First-principles data

Pd-Ag compound Pd4Ag5 [I4/mmm] / HISS (remark: doubtful) / density of states within about 0.4 eV of the Fermi energy 0.218 states/eV per atom
tungsten aluminum oxide WAlO4 [Cmmm], B_O center (next to 1 Al and 2 W), x_B = 25% / LDA / density of states within about 0.4 eV of the Fermi energy 0.353 states/eV per atom
scandium manganese nitride Sc3MnN [R-3c] / PBEsol+SOC / computed band gap E_g 0.00 eV
Cd3HgTe4 [P3m1], (11-20) surface, 9.2 Å film / LDA / electron affinity 4.08 eV
Zr-Sn-Bi compound Zr6SnBi2 [P31m], neutral V_Zr center (4-fold site), 27-atom supercell, elemental reference states / PET-MAD-S 1.6 (machine-learned potential) / formation enthalpy 1.13 eV
Ru-Cu compound RuCu5 [C2/m], (100) surface plane, t_film = 15.4 Å / HSE06 / density of states within about 0.2 eV of the Fermi energy 0.308 states/eV per atom
Ru-Rh-Ni-Al compound Ru2RhNi2Al5 [P4mm], (110) surface plane, t_film = 8.4 Å / PBEsol / surface energy γ 2.16 J/m²
ZrTiSeTe3 [Pm], Fe_Ti center, x_Fe = 12.5% / HSE06 / total magnetization of the cell 3.3 Bohr magnetons / highest spin moment of any atom 3.425 Bohr magnetons